Computed values

Q: What does SevenNet-l3i5 (machine-learned potential) give for LaBiGa2O6 (I-42m)?
A: The atomic volume is 12.0 Å^3/atom.